Simulation summary

The (110) surface of tetragonal magnesium rhodium germanide Mg4Rh5Ge (space group P4/mmm) (4.3-Å-thick slab) was studied in DFT-HSE06, where its work function equals 4.1 eV.

Cu substituting for Se (site 1 of 2) in epsilon-InSe (space group P-6m2) (1 in 16) was studied in r²SCAN+rVV10 (remark: doubtful: the moment doesn't fit the electron count, so bands are partly filled on this k-mesh), where its net spin moment of the cell equals 0.778 μB and its largest spin moment on one atom equals 0.093 μB.

A neutral K vacancy (site 1 of 2) in trigonal potassium tantalum iron oxide K3Ta2FeO9 (space group P-3m1) (30-site supercell, all Δμ = 0 relative to the elemental phases) was studied in DFT-HSE06 (remark: doubtful: it includes the strain energy of another functional's geometry), where its formation energy equals 5.0 eV.

A neutral Ca interstitial in tetragonal Ca2Pt4AgGa3 intermetallic (space group P-4m2) (cell size N_atoms = 40) was studied in r²SCAN+SOC, where its density of states within about 0.4 eV of the Fermi level equals 0.325 states/eV per atom.

ZnSnSCl2 (space group Cmcm) was studied in r²SCAN+rVV10, where its formation energy equals -1.1 eV per atom.

Within DFT-HSE06, the (110) surface of Sr2MgAu (space group P4/mmm) (8.1 Å film) is found to have a work function of 2.6 eV.

Within WC, tetragonal InAsO4 (indium(III) arsenate) (space group I41/amd) (remark: doubtful: it includes the strain energy of another functional's geometry) is found to have a formation energy of -1.2 eV per atom. When InAsO4 (phase not stated) is measured, the formation enthalpy is -1.69 eV/atom (298 K).

The (110) surface of cubic TiRuCoAl intermetallic (space group F-43m) (8.3-Å-thick slab) was studied in DFT-r2SCAN, where its mean distance to the nearest neighbour equals 2.476 Å, its distance between the film's outermost nuclei equals 6.441 Å and its shortest distance between two atoms equals 2.391 Å.

Within DFT-r2SCAN, a neutral K interstitial in monoclinic KMnF4 (potassium tetrafluoromanganate(III)) (space group P21/c) (cell size N_atoms = 24) is found to have a computed gap between filled and empty levels of 0.024 eV.

The (101) surface of tetragonal hafnium silver germanide HfAgGe2 (space group P4/nmm) (3.6-Å-thick slab) was studied in r²SCAN+rVV10, where its density of states within about 0.2 eV of the Fermi level equals 0.587 states/eV per atom.

V substituting for Si in CdI2-type SiS2 (space group P-3m1) (1 in 9) was studied in HSE06+D3(BJ), where its computed gap between filled and empty levels equals 0.870 eV, its net spin moment of the cell equals 1 μB and its largest spin moment on one atom equals 1.090 μB.

Within DFT-HSE06, a neutral F interstitial in orthorhombic gallium aluminum nitride Ga5AlN6 (space group C222) (24-site supercell, all Δμ = 0 relative to the elemental phases) (remark: doubtful: it includes the strain energy of another functional's geometry) is found to have a formation energy of 2.1 eV.

Within r²SCAN+D3(BJ), a sheet of Sb4SeTe5 (space group P2/m) (1 layer) is found to have an ionization energy of 5.0 eV.

Pd on the Li site in alpha-lithia (1 of 32 replaced) was studied in DFT-r2SCAN (remark: doubtful: the run may have ended in a false, metastable or unconverged electronic or spin state), where its substitution energy equals 5.5 eV.

A nanosheet of monoclinic TaMoS2Se2 (space group P2/m) (3 ML) was studied in r²SCAN+D3(BJ), where its mean distance to the nearest neighbour equals 2.466 Å, its height between the outermost atoms equals 15.80 Å and its mean spacing of the layers equals 6.289 Å.

trigonal strontium lanthanum platinum arsenide SrLaPt2As2 (space group P-3m1) was studied in PET-OMat-S (machine-learned potential), where its shear modulus (Hill average) equals 31.62 GPa, its Young's modulus (Hill average) equals 84.11 GPa, its elastic constant C11 equals 159.9 GPa, its elastic constant C12 equals 102.8 GPa, its elastic constant C13 equals 37.79 GPa and its elastic constant C33 equals 108.2 GPa.

Within PBEsol+U, tetragonal cesium magnesium manganese fluoride Cs2MgMnF6 (space group P4/mmm) is found to have an electron effective mass of 0.43 electron masses.

The (0001) surface of InSnBr3 (space group R-3) (14.2 Å film) was studied in DFT-PBEsol, where its computed band gap equals 2.3 eV.

A neutral Zn interstitial in trigonal BaMgZn2Al2 intermetallic (space group P-3m1) (cell size N_atoms = 24) was studied in AM05, where its density of states within about 0.4 eV of the Fermi level equals 0.454 states/eV per atom.

P on the Te site (site 1 of 3) in monoclinic Y3GeTe2 (space group C2/m) (1 of 12 replaced) was studied in DFT-r2SCAN, where its substitution energy equals -0.6 eV.

Sc on the Zr site (site 1 of 3) in monoclinic Zr5P2Se4 (space group C2/m) (1 of 15 replaced) was studied in HSE06+D3(BJ), where its density of states within about 0.4 eV of the Fermi level equals 0.270 states/eV per atom.

N on the O site (site 1 of 3) in rhombohedral CdO (cadmium(II) oxide) (space group R3m) (1 of 12 replaced) was studied in DFT-HSE06, where its computed gap between filled and empty levels equals 0.000 eV, its net spin moment of the cell equals 1 μB and its largest spin moment on one atom equals 0.535 μB.

A neutral Pd vacancy (site 4 of 4) in tetragonal V2Pd9Bi intermetallic (space group P4/mmm) (24-site supercell, all Δμ = 0 relative to the elemental phases) was studied in AM05 (remark: doubtful: it includes the strain energy of another functional's geometry), where its formation energy equals 1.6 eV.

rhombohedral zinc indium manganese sulfide Zn2In3MnS8 (space group R-3m) was studied in DFT-r2SCAN, where its volume equals 21 Å³ per atom.